Calculated properties

According to r2SCAN+rVV10, the reaction H* + H* → H2(g) (recombinative desorption; both atoms leave one Ge atom) with both atoms from the first of two neighbouring top atoms that aren't dimerised (GeH-H and SnH-H) on H-covered Ge(001)-2×1 (2.56 nm² cell) has a transition-state interatomic distance of the H–H bond made in the reaction of 1.23 Å, a TS bond length of the shorter of the two Ge–H bonds that are cleaved of 1.60 Å, a TS bond length of the longer of the two Ge–H bonds that are cleaved of 1.71 Å and a lower limit of the transition-state imaginary frequency of 1142 cm^-1.